| compound | symmetry | system | functional | median energy of optical transitions [eV] |
|---|---|---|---|---|
| NaZrPO5 | C2/c | - | mBJ | 11.66 |
| RbLiGeF6 | P312 | +2% biaxial strain in the (11-20) plane | HSE06+BSE | 13.88 |